{"compound": "AlN", "system": "pair made of magnesium substituting for aluminum and boron substituting for aluminum (Mg_Al–B_Al), charge +1, spin 1, about Cs symmetry, nucleus: Al with 4 N at 1.86 to 1.90 Å, 1.9 Å from the atom with the most spin, mean of 2 alike", "method": "HSE", "remark": "the isotropic part lacks core polarization", "smallest-magnitude principal value of the ²⁷Al hyperfine tensor [MHz]": -12.2, "²⁷Al principal hyperfine constant A_ii (middle in magnitude) [MHz]": -13.7, "aluminum-27 A-tensor principal value with the largest magnitude [MHz]": -14.9}
{"compound": "α-Al2O3", "system": "pair made of gallium substituting for aluminum and fluorine substituting for oxygen (Ga_Al–F_O), charge 0, spin 1/2, about C1 symmetry, nucleus: Al with 6 O at 1.82 to 1.99 Å, 3.62 Å from the atom with the most spin", "method": "HSE", "remark": "this charge is never the stable one; the isotropic part lacks core polarization", "smallest-magnitude principal value of the ²⁷Al hyperfine tensor [MHz]": 11.4, "²⁷Al principal hyperfine constant A_ii (middle in magnitude) [MHz]": 11.7, "aluminum-27 A-tensor principal value with the largest magnitude [MHz]": 13.9}
{"compound": "zircon-type ZrSiO4", "system": "pair made of a missing oxygen atom and aluminum substituting for silicon (V_O–Al_Si), charge +2, spin 1/2, about C1 symmetry, nucleus: Al with 4 O at 1.69 to 1.85 Å, part of the defect, 2.83 Å from the atom with the most spin", "method": "HSE", "remark": "the isotropic part lacks core polarization", "smallest-magnitude principal value of the ²⁷Al hyperfine tensor [MHz]": -0.77, "²⁷Al principal hyperfine constant A_ii (middle in magnitude) [MHz]": -0.79, "aluminum-27 A-tensor principal value with the largest magnitude [MHz]": 1.52}